crystal, case, method, remark, result
amorphous In-Ga-Zn oxide (In:Ga:Zn = 1:3:2), O atom (of those within 4 Å) whose 1s level changes most at an O vacancy holding one H (charge -1; with two electrons trapped on metals), r2SCAN ΔSCF, "not checked against measurements; a learned potential made the glass; without the cell's charged background, about 0.2 eV higher per unit of positive charge; some sites may ionize in a larger cell; some sites aren't minima in HSE06; some sites include a lasting rearrangement of the glass; most sites are probably less stable than at charge +1", "core-level O 1s binding-energy shift (relative to its element's mean in the defect-free film, mean over 17 sites) -0.31 eV; core-level O 1s binding-energy shift (relative to its element's mean in the defect-free film, lowest of 17 sites) -1.13 eV; core-level O 1s binding-energy shift (relative to its element's mean in the defect-free film, highest of 17 sites) 0.42 eV"
amorphous oxide of In and Zn in the atomic ratio 1:3, "O atom (neighbours Zn at 1.93 Å (which has 4 O), Zn at 2.00 Å (4 O), Zn at 2.07 Å (3 O), In at 2.10 Å (5 O); 2.45 Å from the defect) at an O vacancy holding one H (charge +1; as H on metal; the missing O was bonded to 3 In and 1 Zn; nearest metals Zn at 2.0 Å, In at 2.1 Å, In at 2.2 Å, In at 2.7 Å and Zn at 2.8 Å)", r2SCAN ΔSCF, "not checked against measurements; a learned potential made the glass; without the cell's charged background, about 0.2 eV higher per unit of positive charge", core-level O 1s binding-energy shift (relative to its element's mean in the defect-free film) 0.51 eV
a-SiO2 functionalized with OH at 4.1 groups/nm², "O atom (in C3H9O3Si; bonded to C and Si; accepting an H bond from O) of the adsorbed product of the step O-H* + SiPh(OMe)3 → O-Si(OMe)3* + C6H6, adsorption density 0.69 nm⁻²", r2SCAN ΔSCF on r2SCAN+rVV10 geometries, "not checked against measurements; one small patch, and a learned potential made the glass; the surface is metastable, as it has a lower form; the product may have lower forms", core-level O 1s binding-energy shift (relative to O bonded to C and Si in gaseous SiPh(OMe)3) 0.72 eV; initial-state part of the O 1s shift (relative to O bonded to C and Si in gaseous SiPh(OMe)3) 1.27 eV; final-state (screening) part of the O 1s shift (relative to O bonded to C and Si in gaseous SiPh(OMe)3) -0.55 eV
a-InGaZnO4, "O atom (of a hydroxyl; neighbours Ga at 1.93 Å (which has 3 O), In at 2.62 Å (6 O); H at 0.992 Å; 0.99 Å from the defect) at interstitial H (charge -1; as a hydroxyl; nearest metals Ga at 2.2 Å, Zn at 2.3 Å, Ga at 2.7 Å, Ga at 2.7 Å and In at 3.0 Å)", LAK ΔSCF on r2SCAN geometries, "a learned potential made the glass; metals trap two of the electrons, and in HSE06 such forms are almost never as stable as charge +1; without the cell's charged background, about 0.2 eV higher per unit of positive charge", core-level O 1s binding-energy shift (relative to its element's mean in the defect-free film) 0.93 eV